{"formula": "Ag2ZnF5", "sg": "Cmcm", "xc": "SevenNet-0 (machine-learned potential)", "formation energy from the elements [eV per atom]": -1.49}
{"formula": "Sn8GaTlZn6Ba4", "sg": "I-42m", "xc": "r²SCAN+SOC", "formation energy from the elements [eV per atom]": -0.44}
{"formula": "Cu2MnSiS4", "sg": "I-42m", "xc": "WC", "remark": "doubtful: it includes the strain energy of another functional's geometry", "formation energy from the elements [eV per atom]": -0.49}
{"formula": "MgKSbBr6", "sg": "P312", "xc": "SCAN", "formation energy from the elements [eV per atom]": -1.42}
{"formula": "Ti10AlGa", "sg": "C2/m", "xc": "PBEsol", "remark": "doubtful: it relaxed to a cell whose proportions differ from the given one's by over 8%", "formation energy from the elements [eV per atom]": -0.19}
{"formula": "Mg5CaSe6", "sg": "P31m", "xc": "r2SCAN", "formation energy from the elements [eV per atom]": -1.56}
{"formula": "ScLa3O6", "sg": "R-3", "xc": "PBEsol", "formation energy from the elements [eV per atom]": -3.52}
{"formula": "Zn3HfMg2", "sg": "P4/mmm", "xc": "rev-vdW-DF2", "remark": "doubtful: it includes the strain energy of another functional's geometry", "formation energy from the elements [eV per atom]": -0.14}
{"formula": "InAgPd2Sc4", "sg": "R-3m", "xc": "HSE06", "remark": "doubtful: it includes the strain energy of another functional's geometry", "formation energy from the elements [eV per atom]": -0.71}
{"formula": "ordered Mg0.5Zn0.5Hf2", "sg": "P4/mmm", "xc": "MACE-MPA-0 (machine-learned potential)", "formation energy from the elements [eV per atom]": -0.08}
{"formula": "Ba2SrCaSeS3", "sg": "Pm", "xc": "r2SCAN", "formation energy from the elements [eV per atom]": -2.40}
{"formula": "OsFeP2", "sg": "Pmc21", "xc": "PBEsol", "formation energy from the elements [eV per atom]": -0.53}